Calculated properties

| crystal | space group | functional | result |
|---|---|---|---|
| Cu<sub>2</sub>NiTe<sub>4</sub> | Imma | r2SCAN meta-GGA | site moments (Ni) 0.24 μB |
| SrLaPdAu | Amm2 | r2SCAN meta-GGA | unscreened plasma energy of free electrons 3.98 eV; least unscreened plasma energy over polarisations 3.25 eV; lowest plasmon 9.24 eV; sunlight absorbed by an opaque piece 45 %; daylight through a 10 nm film 36 %; width of hyperbolic range 0.00 eV |
| ScMgZnSn | Pmmm | r2SCAN meta-GGA | permittivity at 633 nm (ε1) 4.2; permittivity at 633 nm (ε2) 27 |
| HfZr<sub>5</sub>Zn<sub>6</sub> | Cmmm | r2SCAN meta-GGA | interband ε2 (3 eV) 16; interband ε2 (5 eV) 6.3 |